Calculated properties

Task: estimate the PBEsol+D3(BJ) result for InGa2P3 (P3m1, No. 156) (+1.5% biaxial strain in the (0001) plane, other dimensions held).
Answer: calculated band gap 0.91 eV

Task: estimate the rev-vdW-DF2 result for Sn3GeS4 (Cm, No. 8).
Answer: ΔHf -0.39 eV per atom